Simulation summary

* gaseous Fe(CO)3(NMe3), name: tricarbonyl(trimethylamine)iron: binary-encounter-Bethe (BEB) theory on Hartree-Fock orbitals with an ωB97M-V threshold (remark: not checked against measurements; Hartree-Fock's electronic state may differ from DFT's) total electron-impact ionization cross section at 50 eV 17.9 Å², total electron-impact ionization cross section at 70 eV 20.0 Å², total electron-impact ionization cross section at 100 eV 20.4 Å², total electron-impact ionization cross section at 200 eV 17.4 Å², total electron-impact ionization cross section at 500 eV 10.9 Å², total electron-impact ionization cross section at 1000 eV 6.76 Å²
* the gas-phase reaction IrF3 + H2 → IrHF2 + HF: r2SCAN-D4//PBE0-D3(BJ) (remark: not checked against measurements; oxidative addition wasn't searched) activation enthalpy at 298 K (one step, from separated reactants) 3.6 kJ/mol
* InGaZnO4 (amorphous, quench rate = 3 K/ps), Zn atom (neighbours O at 1.91, 2.00 and 2.03 Å; nearest metal Zn at 2.90 Å; 2.0 Å from the defect) at an O vacancy (charge +1; the missing O was bonded to 2 Ga and 2 Zn; nearest metals Ga at 1.8 Å, Zn at 2.0 Å, Zn at 2.3 Å, Ga at 2.4 Å and Ga at 3.6 Å): HSE06 on r2SCAN geometries (remark: a learned potential made the glass; this form is never the stable one in HSE06) net s spin on the atom (in its PAW sphere) 0.020 electrons, net p spin on the atom (in its PAW sphere) 0.030 electrons, net d spin on the atom (in its PAW sphere) 0.016 electrons
* gas-phase dissociation AsCl2(SMe) → AsCl(SMe) + Cl: r2SCAN-D4//ωB97X-D3(BJ) (remark: not checked against measurements) bond dissociation energy at 0 K 3.18 eV
* 4H-silicon carbide in P6_3mc, #186, Co_i, 4H polytype, charge 0, spin 1/2, about Cs symmetry, nucleus: Si with 4 C at 1.87 to 1.99 Å and 1 Co at 2.22 Å, 2.22 Å from the atom with the most spin, mean of 2 alike: PBEsol on HSE06 geometries (remark: this charge is never the stable one) net spin on the atom (in its Voronoi cell) 0.018 electrons
* beta-silicon nitride in P6_3/m, #176, P_Si: G₀W₀@r2SCAN + r2SCAN relaxation energies (remark: an unsure finite-size correction; the host's gap may be too narrow; not converged with the cell's size; not checked against measurements) transition level above valence band (-1/-3) 5.52 eV
* breakdown of adsorbed Al(N(CH3)2)2F into surface-bound Al(N(CH3)2)F and N(CH3)2 fragments on the aluminum-terminated (110) face of Al3Ta: RPBE//rev-vdW-DF2 (remark: this method puts whole depositions too far uphill) reaction energy (each species adsorbed separately) 0.31 eV
* gaseous IF3⁻, doublet, anion of: iodine trifluoride: ωB97X-D3(BJ) shortest I-F distance (center to ligand) 2.038 Å, longest I-F distance (center to ligand) 2.263 Å, smallest F-I-F angle 91 degrees, largest F-I-F angle 176 degrees
* α-cristobalite SiO2(101) with 4.9 single silanols per nm², etch step (*O)SiF3 + HF(g) → *OH + SiF4(g) (HF breaking the last Si-O back bond; once the site has reacted with 2 HF), 1.63 nm² cell: r2SCAN+rVV10 length of the new O-H bond in the product 0.98 Å
* Rh2Si in Pnma, (011) surface, outer planes as cut: Si2/Si2/Rh2/Rh2 at depths of 0.0/1.0/1.1/2.1 Å, axes: 5.5 × 3.9 × 7.4 Å: optB88-vdW//rev-vdW-DF2 (remark: not checked against measurements) surface energy (at mid-range chemical potentials) 2.17 J/m²
* Cl atom loss from gas-phase HfH3Cl⁻ to give HfH3⁻: ωB97M-V//ωB97X-D3(BJ) (remark: not checked against measurements; a ground state's spin is unsure) dissociation energy at 0 K 5.87 eV
* LaCl3 (10-10), reaction La(acac)2* + Cl* → La vacancy + LaCl(acac)2(g) at a top La atom (originally bonded to 8 Cl), cell area 1.96 nm²: HSE06-D3(BJ)//r2SCAN+rVV10 (remark: not checked against measurements) desorption energy of the etch product 4.72 eV
* wurtzite zinc(II) oxide, Co_Zn: HSE06 (remark: this method missed its lab check on levels) zero phonon line (electron capture at charge +1) 1.45 eV, relaxation energy (electron capture at charge +1) 0.93 eV, mean phonon energy (electron capture at charge +1) 73 meV, lower bound on the Huang Rhys factor (electron capture at charge +1) 12.7, classical barrier to nonradiative capture (electron capture at charge +1) 0.07 eV
* a-GaZnO (Ga:Zn = 1:5), Zn atom (bonded to 4 O; 3.88 Å from the defect) at an O vacancy (charge +2; the missing O was bonded to 1 Ga and 3 Zn; nearest metals Zn at 2.3 Å, Zn at 2.4 Å, Ga at 2.7 Å, Zn at 2.7 Å and Zn at 3.2 Å): r²SCAN (remark: such values missed their lab check; a learned potential made the glass) quadrupole coupling C_Q of ⁶⁷Zn -21.6 MHz, field-gradient asymmetry η 0.30
* complexation of aqueous [Ta(H3SiO4)(OH)4(H2O)] by H4SiO4 to form [Ta(H3SiO4)2(OH)3(H2O)] with loss of H2O, ligand, in any protonation state: silicate: LC-ωPBE-D3(BJ)/SMD//B3LYP-D4 with no outer waters (remark: not checked against measurements, and ωB97M-V/SMD's mean absolute error on binding constants is 8.1 log units) log10 of the equilibrium constant at 25 °C 2.5
* gaseous FeF(CO)3, name: tricarbonylfluoroiron: ωB97M-V//ωB97X-D3(BJ) (remark: spin-contaminated) Fe 3d share of the extra electron's orbital in the relaxed anion 70 %, C 2s share of the extra electron's orbital in the relaxed anion 10 %, C 2p share of the extra electron's orbital in the relaxed anion 8 %, F 2p share of the extra electron's orbital in the relaxed anion 5 %, root-mean-square radius of the extra electron's orbital in the relaxed anion 1.2 Å
* bare Ge(100), with buckled dimers (p(2×2)), surface Ge atom (bonded to 3 Ge, and to C of the adsorbate; 0.4 Å below the adsorbate-free surface's top heavy atom) beside reacted AlMe2Cl (split into CH3AlCl (on Ge) and CH3 (on Ge)), coverage 0.78 per nm²: HSE06 ΔSCF on r2SCAN+rVV10 geometries (remark: its lab check passed, but had no case like this; a 3p hole stands in for the 3d one; other products may be lower) core-level Ge 3d5/2 binding energy (from the vacuum level of the adsorbate-free surface, calibrated to one measured line) 33.87 eV, core-level Ge 3d5/2 binding-energy shift (relative to the substrate's own line) 0.05 eV
* the reaction Ti(NH3)I* → Ti(NH3)* + I* on N/Ti-terminated TiN(100): RPBE//rev-vdW-DF2 (remark: this method puts whole depositions too far uphill) reaction energy (each species adsorbed separately) 1.01 eV
* the reaction CH2CHCH2* + O* → CH2CHCH* + OH* on Ni(111): harmonic transition-state theory on RPBE//rev-vdW-DF2 log10 of the forward rate constant in s⁻¹ (200 °C, per site at unit coverages) 0.7, log10 of the forward rate constant in s⁻¹ (300 °C, per site at unit coverages) 2.9, log10 of the forward rate constant in s⁻¹ (400 °C, per site at unit coverages) 4.4, log10 of the backward rate constant in s⁻¹ (300 °C, per site at unit coverages) 4.9
* uncovered (0001) face of cobalt, surface Co atom (bonded to 9 Co, and to Mo of the adsorbate; 0.2 Å below the adsorbate-free surface's top heavy atom) beside the adsorbed product of the step MoCl4* → MoCl3* + Cl* (earlier: MoCl5 dissociates at its bond to Cl), 1.19 nm⁻² coverage: r2SCAN+rVV10 (remark: the product may have lower forms) shortest bond length Co-Co 2.32 Å, longest bond length Co-Co 2.48 Å, bond length Co-Mo (to the adsorbate) 2.23 Å
* first transition state for cleavage of the Si-N bond in the silicon nitride cluster model Si(NH2)2F-NHSiH3 by aqueous OH⁻, 2 further explicit waters, etchant at 1 mol/L, associative path; at this point: Si-O forms and H transfer: ωB97M-V/SMD//B3LYP-D4 Si-N Wiberg bond order (bond to the leaving group) 0.77, intrinsic atomic orbital charge on the central Si 1.83 e, intrinsic atomic orbital charge on the leaving N -1.21 e, Si-O Wiberg bond order (forming bond) 0.13
* missing O atom with F added, near the boundary of amorphous HfO2 on amorphous InGa3Zn2O8, depth in a-HfO2 = 1.0 Å, relative to interface 1: r²SCAN (remark: one site in one model; includes a wider rearrangement of the stack; a lower structure may be missing; not checked against measurements) binding energy (positive if bound) relative to interstitial F 4.0 Å into the amorphous HfO2 (Fermi level at the VBM of amorphous InGa3Zn2O8) 0.12 eV, binding energy (positive if bound) relative to interstitial F 4.0 Å into the amorphous HfO2 (Fermi level at mid-gap of amorphous InGa3Zn2O8) 1.19 eV, binding energy (positive if bound) relative to interstitial F 4.0 Å into the amorphous HfO2 (Fermi level at the CBM of amorphous InGa3Zn2O8) 1.19 eV
* interstitial O in amorphous In-Ga-Zn oxide (In:Ga:Zn = 1:2:1), at a site where it rests at charge 0 as a peroxide ion, with O bonded to Ga at 1.93 Å, Zn at 2.11 Å, and O bonded to Ga at 1.93 Å, In at 2.23 Å, Fermi level at the conduction band minimum, against ½O2: HSE06 (remark: a learned potential made the glass; not checked against measurements, and a related check on crystals missed; a single hole may be bound too weakly; one site in one model) formation energy (charge -1) 0.19 eV
* GaN in the NaCl (B1) structure containing 8.33% dysprosium on the metal sites, unstressed, disorder represented by a single Ga44Dy4N48 quasirandom cell: r²SCAN (remark: the same calculation in HSE06 missed its lab check; 4f levels left out) theoretical band gap (counting any defect levels) 1.09 eV